Calculated properties

Within r2SCAN+rVV10, Cs3NbBr7 (Cm) is found to have an electron DOS effective mass of 4.2 m₀, an effective density of states for electrons at T = 300 K of 2.1e+20 cm^-3, an energy offset of the next same-spin conduction band of 0.02 eV, an opposite-spin CB edge relative to the overall CB minimum of 0.48 eV, a hole mass of 17 m₀ and a m_h* (DOS) of 8.8 m₀.
KAsO₃ (#60) was studied in r²SCAN, where its electron DOS effective mass equals 0.59 m₀, its effective density of states for electrons at T = 300 K equals 1.1e+19 cm^-3, its energy separation between the two lowest conduction bands equals 0.56 eV, its hole mass equals 9.7 m₀, its m_h* (DOS) equals 20 m₀ and its N_v at 300 K equals 2.3e+21 cm^-3.
Within r2SCAN+U, Rb₂LiFeMo₃O₁₂ (#62) is found to have an electron DOS effective mass of 19 m₀, an effective density of states for electrons at T = 300 K of 2.1e+21 cm^-3, an energy offset of the next same-spin conduction band of 0.00 eV, a hole mass of 8.2 m₀, a m_h* (DOS) of 7.2 m₀ and a N_v at 300 K of 4.9e+20 cm^-3.
CsRb₂BAs₂ (#15) was studied in r2SCAN+rVV10, where its electron DOS effective mass equals 0.48 m₀, its effective density of states for electrons at T = 300 K equals 8.3e+18 cm^-3, its energy separation between the two lowest conduction bands equals 0.83 eV, its hole mass equals 1.8 m₀, its m_h* (DOS) equals 2.6 m₀ and its N_v at 300 K equals 1.1e+20 cm^-3.
Within r²SCAN, Nd4GaSbS9 (Aea2) is found to have an electron DOS effective mass of 2.2 m₀, an effective density of states for electrons at T = 300 K of 8.4e+19 cm^-3, an energy separation between the two lowest conduction bands of 0.00 eV, a hole mass of 5.7 m₀, a m_h* (DOS) of 6.9 m₀ and a N_v at 300 K of 4.5e+20 cm^-3.
Tl₂Mg(SeO₃)₂ (#166) was studied in r²SCAN, where its electron DOS effective mass equals 7.8 m₀, its effective density of states for electrons at T = 300 K equals 5.4e+20 cm^-3, its energy separation between the two lowest conduction bands equals 0.05 eV, its hole mass equals 1.4 m₀, its m_h* (DOS) equals 1.7 m₀ and its N_v at 300 K equals 5.7e+19 cm^-3.
Within r²SCAN, RbLiSeO₄ (#173) is found to have an electron DOS effective mass of 0.64 m₀, an effective density of states for electrons at T = 300 K of 1.3e+19 cm^-3, an energy separation between the two lowest conduction bands of 0.93 eV, a hole mass of 7.3 m₀, a m_h* (DOS) of 12 m₀ and a N_v at 300 K of 1.1e+21 cm^-3.
Bi₂NiMnO₆ (#14) was studied in r2SCAN+U, where its electron DOS effective mass equals 0.51 m₀, its effective density of states for electrons at T = 300 K equals 9.2e+18 cm^-3, its energy offset of the next same-spin conduction band equals 0.00 eV, its opposite-spin CB edge relative to the overall CB minimum equals 1.16 eV, its hole mass equals 1.5 m₀ and its m_h* (DOS) equals 2.4 m₀.
Within r2SCAN+rVV10, C13H14N4O4 (P-1) is found to have an electron DOS effective mass of 8.1 m₀, an effective density of states for electrons at T = 300 K of 5.8e+20 cm^-3, an energy separation between the two lowest conduction bands of 0.10 eV, a hole mass of 10 m₀, a m_h* (DOS) of 7.8 m₀ and a N_v at 300 K of 5.5e+20 cm^-3.
Within r²SCAN, InGe₂NbO₈ (#119) is found to have an electron DOS effective mass of 2.9 m₀, an effective density of states for electrons at T = 300 K of 1.2e+20 cm^-3, an energy separation between the two lowest conduction bands of 0.70 eV, a hole mass of 3.2 m₀, a m_h* (DOS) of 10 m₀ and a N_v at 300 K of 8.1e+20 cm^-3.
KSb₂(PO₄)(SO₄)₂ (#2) was studied in r²SCAN, where its electron DOS effective mass equals 3.4 m₀, its effective density of states for electrons at T = 300 K equals 1.6e+20 cm^-3, its energy separation between the two lowest conduction bands equals 0.02 eV, its hole mass equals 5.0 m₀, its m_h* (DOS) equals 7.4 m₀ and its N_v at 300 K equals 5.1e+20 cm^-3.
K₂MgPt₂O₆ (#12) was studied in r²SCAN, where its electron DOS effective mass equals 3.7 m₀, its effective density of states for electrons at T = 300 K equals 1.8e+20 cm^-3, its energy separation between the two lowest conduction bands equals 0.42 eV, its hole mass equals 2.4 m₀, its m_h* (DOS) equals 3.2 m₀ and its N_v at 300 K equals 1.4e+20 cm^-3.
Within r2SCAN+rVV10, C₁₆H₁₂Br₂N₄O (#43) is found to have an electron DOS effective mass of 8.3 m₀, an effective density of states for electrons at T = 300 K of 6e+20 cm^-3, an energy separation between the two lowest conduction bands of 0.00 eV, a hole mass of 5.9 m₀, a m_h* (DOS) of 7.6 m₀ and a N_v at 300 K of 5.2e+20 cm^-3.
Within r²SCAN, RaLa₂H₈ (#71) is found to have an electron DOS effective mass of 2.2 m₀, an effective density of states for electrons at T = 300 K of 8.3e+19 cm^-3, an energy separation between the two lowest conduction bands of 0.92 eV, a hole mass of 0.72 m₀, a m_h* (DOS) of 1.3 m₀ and a N_v at 300 K of 3.8e+19 cm^-3.
InPaBr₆ (#12) was studied in r2SCAN+rVV10, where its electron DOS effective mass equals 34 m₀, its effective density of states for electrons at T = 300 K equals 4.9e+21 cm^-3, its energy separation between the two lowest conduction bands equals 0.12 eV, its hole mass equals 1.0 m₀, its in-plane hole effective mass equals 0.69 m₀ and its m_h* (DOS) equals 2.0 m₀.
SrCa₂Se₃ (#71) was studied in r2SCAN+rVV10, where its electron DOS effective mass equals 1.0 m₀, its effective density of states for electrons at T = 300 K equals 2.5e+19 cm^-3, its energy separation between the two lowest conduction bands equals 0.64 eV, its hole mass equals 0.77 m₀, its m_h* (DOS) equals 1.3 m₀ and its N_v at 300 K equals 3.6e+19 cm^-3.